Relaxed structures from a DFT study of the gas-phase abstraction RuOF4 + GeH3 → RuOF3 + GeH3F

They can include metastable forms and fragments. Learned potentials proposed many of the starting structures.

The products' complex (4 F, 1 Ge, 3 H, 1 O and 1 Ru atoms, doublet), relaxed in ωB97X-D3(BJ):
10
pbc="F F F"
Ru -0.089 1.082 1.114
F 0.931 -0.546 0.091
F 0.386 0.255 2.678
F -1.523 0.514 0.085
F -1.203 2.218 2.074
O 0.955 2.125 0.427
Ge 0.218 -1.295 -1.398
H -0.11 -0.108 -2.295
H 1.4 -2.135 -1.88
H -0.965 -2.11 -0.898
